First-principles data

PET-OMAD-S (machine-learned potential) predicts that the (110) face of cubic titanium monosilicide (TiSi) (Fm-3m, No. 225) (film 10.7 angstroms in thickness) has a specific surface energy of 2.1 J/m2.
PBEsol gives the (001) face of cubic sodium hexafluorobismuthate (NaBiF6) (Fm-3m, No. 225) (film 8.6 angstroms in thickness) a specific surface energy of 0.1 J/m2.
PBEsol predicts that the (010) surface of In2AlAsSb2 (Imm2) (6.6 Å film) (remark: doubtful: it includes the strain energy of another functional's geometry) has a specific surface energy of 0.5 J/m2.
PBE gives the (100) face of C49 titanium disilicide (Cmcm, No. 63) (film 7.0 angstroms in thickness) (remark: doubtful: it includes the strain energy of another functional's geometry) a specific surface energy of 2.0 J/m2.
MACE-MPA-0+D3(BJ) (machine-learned potential) gives the (100) surface of ZrO2 (P42/nmc) (3.6 Å film) a specific surface energy of 1.2 J/m2. In experiments on ZrO2 (tetragonal, P42/nmc), the mean surface energy is 0.9 J/m² (powder, nanostructure, surface enthalpy, nanocrystalline, area from XRD crystallite size, oxide melt solution calorimetry).
PBE+SOC predicts that the (11-20) face of WC-type niobium(III) nitride (P-6m2, No. 187) (film 7.3 angstroms in thickness) (remark: doubtful: it includes the strain energy of another functional's geometry) has a specific surface energy of 3.0 J/m2.
PBE predicts that the (111) face of bcc elemental iron (Im-3m, No. 229) (film 5.7 angstroms in thickness) has a specific surface energy of 2.8 J/m2. When Fe (δ, Im-3m) is measured, the mean surface energy is 1.91 J/m² (at melting point, in argon, zero creep).
PET-OMat-S (machine-learned potential) predicts that the (100) surface of RuCoSi2 (P21) (4.6 Å film) has a specific surface energy of 2.4 J/m2.
PBE gives the (010) face of orthorhombic VTiSi4 (Amm2, No. 38) (film 3.5 angstroms in thickness) a specific surface energy of 2.0 J/m2.
PET-MAD-S 1.6+D3(BJ) (machine-learned potential) gives the (100) face of orthorhombic Zn5S3SeTe (Imm2, No. 44) (film 8.0 angstroms in thickness) a specific surface energy of 0.6 J/m2.
r2SCAN gives the (001) face of theta-aluminum(III) oxide (film 5.5 angstroms in thickness) a specific surface energy of 1.2 J/m2. When Al2O3 (phase not stated) is measured, the mean surface energy is 0.905 J/m² (face).
PBEsol gives the (110) face of cubic FeHfSe (F-43m, No. 216) (film 8.1 angstroms in thickness) (remark: doubtful) a specific surface energy of 1.6 J/m2.